First-principles data

PBEsol gives a (100)-oriented orthorhombic RuAsP surface (Pmn2_1) (4.4 Å thick) a work function Φ of 4.63 eV.
PBE+D3 gives a (10-10)-oriented trigonal Mg2CdO3 surface (P-3m1) (10.8 Å thick) a work function Φ of 3.73 eV.
r2SCAN gives a (010)-oriented orthorhombic WCrGe2Si2 surface (Amm2) (9.1 Å thick) (remark: doubtful) a work function Φ of 4.30 eV.
PBE predicts that the point defect Si_Bi in a sheet of Bi2Te3 (Si doping level: 12.5%) (remark: doubtful) has a work function Φ of 5.01 eV.
PBEsol predicts that the (11-20) surface of WSiC2 (P63mc) (7.7 Å film) has a work function Φ of 4.74 eV.
revPBE predicts that a sheet of TaMo3S8 has a work function Φ of 5.80 eV.
PBEsol gives the (001) surface of TiGeSi (C2/c) (8.6 Å film) a work function Φ of 3.89 eV.
revPBE+D3(BJ) gives a (0001)-oriented hexagonal Mg3Au surface (P6_3/mmc) (12.7 Å thick) a work function Φ of 3.22 eV.
PBE gives a (10-10)-oriented hexagonal WN surface (P6_3mc) (5.0 Å thick) a work function Φ of 4.94 eV. Measurements on WN (phase not stated) find a work function of 5 eV.
PBEsol gives a (111) film of TiPt3 (about 9 Å thick) a work function Φ of 5.36 eV.
PBEsol gives a (10-10)-oriented trigonal EuIn2Bi2 surface (P-3m1) (13.9 Å thick) a work function Φ of 4.02 eV.
PBE gives the point defect Sb_Te[0] (site 1 of 4) in a sheet of BiSb3Se2Te4 (20-site supercell) (remark: doubtful) a work function Φ of 5.06 eV.
LDA gives a (110)-oriented tetragonal Zr5CN4 surface (I4/mmm) (6.9 Å thick) a work function Φ of 3.03 eV.
LDA predicts that a (11-20)-oriented delafossite PtCoO2 surface (8.4 Å thick) has a work function Φ of 4.73 eV.
PBEsol predicts that a (010)-oriented orthorhombic ordered Mg0.25Zn0.75O surface (Amm2) (3.9 Å thick) has a work function Φ of 5.63 eV.
WC predicts that a (010)-oriented triclinic Fe2SbAsS2 surface (P-1) (16.1 Å thick) (remark: doubtful) has a work function Φ of 4.48 eV.